Task: estimate the r2SCAN result for TiAl3-type Ga$_{3}$Ta.
Answer: resistivity rise at 300 K 0.36 % per K, resistivity at 77 K 4.4 μΩ cm, resistivity of 8nm wire along best of three axes at 300 K 70 μΩ cm, current weighted mean free path at 300 K 21 nm, Drude lifetime at 300 K 29 fs and electronic thermal conductivity by Wiedemann Franz at 300 K 26 W/(m K)

Task: estimate the HSE06 + SOC result for hole carriers in Cu$_{2}$HgS$_{3}$SeSn [Cm].
Answer: Seebeck coefficient at 900 K (doping 1e+18 per cm³) 11 μV/K, Seebeck coefficient at 900 K (doping 1e+19 per cm³) 488 μV/K, Seebeck coefficient at 900 K (doping 1e+20 per cm³) 324 μV/K and Seebeck coefficient at 900 K (doping 1e+21 per cm³) 149 μV/K